Simulation summary

Q: What does r2SCAN give for tetragonal Fe5NiRh2 in I4/mmm, No. 139?
A: The mean Bader basin volume (Fe) is 11.0 Å³, the mean Bader basin volume (Ni) is 12.5 Å³ and the mean Bader basin volume (Rh) is 16.3 Å³.

Task: estimate the r2SCAN+U result for K2Mn2Si3O9 in Pc.
Answer: mean Bader basin volume (K) 20.3 Å³, mean Bader basin volume (Mn) 11.5 Å³, mean Bader basin volume (Si) 2.8 Å³ and mean Bader basin volume (O) 16.9 Å³

Task: estimate the r2SCAN result for cubic Cd3F12KRb4 in Im-3m, No. 229.
Answer: mean Bader basin volume (Rb) 27.0 Å³, mean Bader basin volume (K) 16.2 Å³, mean Bader basin volume (Cd) 13.4 Å³ and mean Bader basin volume (F) 16.4 Å³

Task: estimate the r2SCAN+rVV10 result for monoclinic Mn2S6Sn in C2/m, No. 12.
Answer: mean Bader basin volume (Mn) 9.1 Å³, mean Bader basin volume (Sn) 13.9 Å³ and mean Bader basin volume (S) 24.5 Å³

Q: What does r2SCAN give for rhombohedral CaGa4Ni2Ru in R-3m, No. 166?
A: The mean Bader basin volume (Ca) is 15.0 Å³, the mean Bader basin volume (Ni) is 14.9 Å³, the mean Bader basin volume (Ru) is 16.1 Å³ and the mean Bader basin volume (Ga) is 17.1 Å³.

Q: What does r2SCAN+rVV10 give for monoclinic Br6TiTl2 in P21/c, No. 14?
A: The mean Bader basin volume (Tl) is 30.4 Å³, the mean Bader basin volume (Ti) is 9.1 Å³ and the mean Bader basin volume (Br) is 33.2 Å³.

Q: What does r2SCAN give for tetragonal Cu2Ni5Sb in I4/mmm, No. 139?
A: The mean Bader basin volume (Ni) is 11.2 Å³, the mean Bader basin volume (Cu) is 11.0 Å³ and the mean Bader basin volume (Sb) is 15.8 Å³.

Q: What does r2SCAN give for hexagonal K3O7Si2Y in P63/mmc, No. 194?
A: The mean Bader basin volume (K) is 19.3 Å³, the mean Bader basin volume (Y) is 12.2 Å³, the mean Bader basin volume (Si) is 2.8 Å³ and the mean Bader basin volume (O) is 17.1 Å³.

Task: estimate the r2SCAN result for trigonal Ta2W in P-3m1, No. 164.
Answer: mean Bader basin volume (Ta) 16.1 Å³ and mean Bader basin volume (W) 19.5 Å³

Task: estimate the r2SCAN+rVV10 result for LiPbInBr4 in P21/m.
Answer: mean Bader basin volume (Li) 3.6 Å³, mean Bader basin volume (Pb) 25.1 Å³, mean Bader basin volume (In) 31.1 Å³ and mean Bader basin volume (Br) 37.8 Å³

Q: What does r2SCAN+rVV10 give for C12H12HgI2N2 in P-1?
A: The mean Bader basin volume (N) is 13.4 Å³, the mean Bader basin volume (H) is 6.7 Å³, the mean Bader basin volume (Hg) is 24.7 Å³, the mean Bader basin volume (C) is 9.9 Å³ and the mean Bader basin volume (I) is 50.3 Å³.

Task: estimate the r2SCAN result for trigonal C2PdRb2 in P-3m1, No. 164.
Answer: mean Bader basin volume (Rb) 30.5 Å³, mean Bader basin volume (Pd) 34.3 Å³ and mean Bader basin volume (C) 17.8 Å³

Task: estimate the r2SCAN result for Sc6As3P2Te in C2/m.
Answer: mean Bader basin volume (Sc) 11.1 Å³, mean Bader basin volume (As) 30.1 Å³, mean Bader basin volume (P) 29.0 Å³ and mean Bader basin volume (Te) 33.7 Å³

Task: estimate the r2SCAN result for MoRh2Cu in Pmmn.
Answer: mean Bader basin volume (Mo) 12.9 Å³, mean Bader basin volume (Rh) 15.3 Å³ and mean Bader basin volume (Cu) 10.9 Å³

Task: estimate the r2SCAN+rVV10 result for tetragonal AgBa2I2S2 in I4/mmm, No. 139.
Answer: mean Bader basin volume (Ag) 17.4 Å³, mean Bader basin volume (Ba) 27.4 Å³, mean Bader basin volume (S) 25.8 Å³ and mean Bader basin volume (I) 48.5 Å³

Task: estimate the r2SCAN result for monoclinic Co2SnY2 in C2/c, No. 15.
Answer: mean Bader basin volume (Y) 16.4 Å³, mean Bader basin volume (Co) 20.2 Å³ and mean Bader basin volume (Sn) 28.3 Å³

Task: estimate the r2SCAN result for Mn2FePt5 in Cmmm.
Answer: mean Bader basin volume (Mn) 9.8 Å³, mean Bader basin volume (Fe) 10.2 Å³ and mean Bader basin volume (Pt) 17.6 Å³

Task: estimate the r2SCAN+rVV10 result for triclinic C4H14F4N2O2V in P-1, No. 2.
Answer: mean Bader basin volume (N) 10.1 Å³, mean Bader basin volume (H) 3.8 Å³, mean Bader basin volume (V) 7.2 Å³, mean Bader basin volume (C) 7.5 Å³, mean Bader basin volume (O) 16.4 Å³ and mean Bader basin volume (F) 14.9 Å³

Task: estimate the r2SCAN result for trigonal CaGaIO6 in P-31c, No. 163.
Answer: mean Bader basin volume (Ca) 12.3 Å³, mean Bader basin volume (Ga) 7.0 Å³, mean Bader basin volume (I) 8.4 Å³ and mean Bader basin volume (O) 14.3 Å³

Q: What does r2SCAN give for tetragonal Al2VZn in I-4m2, No. 119?
A: The mean Bader basin volume (V) is 13.7 Å³, the mean Bader basin volume (Zn) is 17.4 Å³ and the mean Bader basin volume (Al) is 13.1 Å³.

Task: estimate the r2SCAN+U result for rhombohedral AcB2MoO6 in R-3, No. 148.
Answer: mean Bader basin volume (Ac) 21.8 Å³, mean Bader basin volume (Mo) 12.6 Å³, mean Bader basin volume (B) 1.6 Å³ and mean Bader basin volume (O) 14.5 Å³

Task: estimate the r2SCAN result for hexagonal C2CuHf4Sn in P-6m2, No. 187.
Answer: mean Bader basin volume (Hf) 13.6 Å³, mean Bader basin volume (Cu) 21.2 Å³, mean Bader basin volume (Sn) 27.1 Å³ and mean Bader basin volume (C) 14.0 Å³

Task: estimate the r2SCAN result for rhombohedral Bi2HfO6Sr in R3, No. 146.
Answer: mean Bader basin volume (Bi) 19.8 Å³, mean Bader basin volume (Sr) 16.7 Å³, mean Bader basin volume (Hf) 10.7 Å³ and mean Bader basin volume (O) 15.1 Å³

Task: estimate the r2SCAN result for monoclinic Li4O6RhSi in C2, No. 5.
Answer: mean Bader basin volume (Li) 2.8 Å³, mean Bader basin volume (Rh) 10.8 Å³, mean Bader basin volume (Si) 2.6 Å³ and mean Bader basin volume (O) 12.4 Å³

Task: estimate the r2SCAN result for orthorhombic AlCrPd6 in Cmmm, No. 65.
Answer: mean Bader basin volume (Cr) 10.6 Å³, mean Bader basin volume (Pd) 16.7 Å³ and mean Bader basin volume (Al) 6.6 Å³

Task: estimate the r2SCAN+U+rVV10 result for monoclinic Cl6Cu2In in C2/c, No. 15.
Answer: mean Bader basin volume (Cu) 13.8 Å³, mean Bader basin volume (In) 13.7 Å³ and mean Bader basin volume (Cl) 28.0 Å³

Task: estimate the r2SCAN+rVV10 result for monoclinic C12H12F8I2N2 in P21/c, No. 14.
Answer: mean Bader basin volume (C) 7.2 Å³, mean Bader basin volume (H) 6.5 Å³, mean Bader basin volume (N) 22.2 Å³, mean Bader basin volume (I) 43.7 Å³ and mean Bader basin volume (F) 14.0 Å³

Task: estimate the r2SCAN result for tetragonal B2GeV5 in I4/mcm, No. 140.
Answer: mean Bader basin volume (V) 10.2 Å³, mean Bader basin volume (Ge) 18.2 Å³ and mean Bader basin volume (B) 10.6 Å³

Task: estimate the r2SCAN result for tetragonal Y2Zr in I4/mmm, No. 139.
Answer: mean Bader basin volume (Y) 25.6 Å³ and mean Bader basin volume (Zr) 38.2 Å³

Q: What does r2SCAN give for rhombohedral Co2La3Ni7 in R-3m, No. 166?
A: The mean Bader basin volume (La) is 19.4 Å³, the mean Bader basin volume (Co) is 12.7 Å³ and the mean Bader basin volume (Ni) is 14.0 Å³.

Q: What does r2SCAN give for ScCu5Ga2 in P4/mmm?
A: The mean Bader basin volume (Sc) is 10.2 Å³, the mean Bader basin volume (Cu) is 13.4 Å³ and the mean Bader basin volume (Ga) is 15.2 Å³.

Q: What does r2SCAN give for tetragonal Fe6GaTi in P4/mmm, No. 123?
A: The mean Bader basin volume (Ti) is 9.7 Å³, the mean Bader basin volume (Fe) is 12.7 Å³ and the mean Bader basin volume (Ga) is 12.8 Å³.